DFT results

crystal	space group	case	theory	remark	surface energy [J/m²]
hexagonal SrIn5	P6/mmm	(10-10) facet, d_slab = 13.4 Å	r2SCAN+rVV10	-	0.80
monoclinic NiCu4Al2	Cm	(010) facet, d_slab = 7.1 Å	PBEsol	-	1.85
tetragonal Fe3Co2Ni	P4mm	(110) facet, d_slab = 3.5 Å	MEAM (force field)	-	2.10
tetragonal IrCo	I4_1/amd	(001) facet, d_slab = 5.6 Å	PBEsol	-	3.43
NpCl4	I41/amd	(110) surface, 14.5 Å film	r²SCAN	-	0.03
MgIn2Se4	I-42m	(101) surface, 20.7 Å film	r2SCAN+SOC	doubtful: it includes the strain energy of another functional's geometry	0.49
tetragonal MgMo2Si2	P4/mbm	(100) facet, d_slab = 13.2 Å	LDA	doubtful: it includes the strain energy of another functional's geometry	2.70
monoclinic InGaS2	P2_1/m	(010) facet, d_slab = 11.0 Å	HSE06	-	0.23
Au6Ag5In	Immm	(001) surface, 18.2 Å film	PET-MAD-S 1.6 (machine-learned potential)	-	1.07
tetragonal Rh4CoNi4	I4/mmm	(110) facet, d_slab = 10.8 Å	r²SCAN	doubtful: it includes the strain energy of another functional's geometry	2.27
orthorhombic Mn2CoAl2B2	Cmmm	(100) facet, d_slab = 4.3 Å	r²SCAN	-	2.66
PdAgS4	P2/c	(010) surface, 3.9 Å film	HSE06	doubtful: it includes the strain energy of another functional's geometry	0.07
tetragonal Cu8As	I4/mmm	(110) facet, d_slab = 10.8 Å	LDA	doubtful: it includes the strain energy of another functional's geometry	2.30
monoclinic RhTaO4	P2/c	(001) facet, d_slab = 10.2 Å	HSE06	-	1.70
hexagonal ZrAu2Al	P6_3/mmc	(10-10) facet, d_slab = 7.6 Å	PET-OMat-S (machine-learned potential)	-	1.48
tetragonal Pt4Au5	I4/mmm	(110) facet, d_slab = 18.1 Å	SevenNet-l3i5 (machine-learned potential)	-	1.35
hexagonal Sc3CoAl3Sn2	P-62m	(10-10) facet, d_slab = 18.0 Å	HSE06	doubtful: it includes the strain energy of another functional's geometry	1.10
cubic CdPo	F-43m	(110) facet, d_slab = 11.8 Å	LDA	doubtful: it includes the strain energy of another functional's geometry	0.29
tetragonal ScAgAs2	P4/nmm	(100) facet, d_slab = 9.6 Å	r²SCAN	-	1.09
TlHfSe2Cl	P21/m	(010) surface, 11.3 Å film	N12	doubtful: it includes the strain energy of another functional's geometry	0.15
rhombohedral Ru2PtNi	R3m	(11-20) facet, d_slab = 5.3 Å	r²SCAN	-	2.57
tetragonal BaLa2Zn3	P4/mmm	(110) facet, d_slab = 10.7 Å	r2SCAN+SOC	doubtful: it includes the strain energy of another functional's geometry	0.66
Rb3HCl2	P-3m1	(11-20) surface, 9.0 Å film	PET-OMAD-S (machine-learned potential)	-	0.22
Tl2MnSnCl6	R-3	(11-20) surface, 7.4 Å film	r2SCAN+rVV10	not the ground state; doubtful: it includes the strain energy of another functional's geometry	0.20
In3GaAs2Sb2	C2/m	(100) surface, 20.1 Å film	r2SCAN-L	doubtful: it includes the strain energy of another functional's geometry	0.55
tetragonal SrRh2As2	I4/mmm	(101) facet, d_slab = 11.4 Å	SevenNet-l3i5 (machine-learned potential)	-	0.57
tetragonal Mg2Y3Ag	P4/mmm	(110) facet, d_slab = 10.4 Å	r²SCAN	-	1.06
orthorhombic PtPd5Cu6	Cmmm	(010) facet, d_slab = 18.9 Å	PBEsol	-	1.78
triclinic ZnTiO3	P-1	(100) facet, d_slab = 9.9 Å	r²SCAN	-	0.54
monoclinic BaScCuSe3	P2_1/m	(010) facet, d_slab = 6.0 Å	AM05	doubtful: it includes the strain energy of another functional's geometry	0.68
6R-CaSi2	R-3m	(11-20) surface, 3.9 Å film	MACE-MPA-0 (machine-learned potential)	-	0.80
monoclinic Pt2Pd5	C2/m	(001) facet, d_slab = 6.1 Å	r2SCAN+SOC	doubtful: it includes the strain energy of another functional's geometry	1.83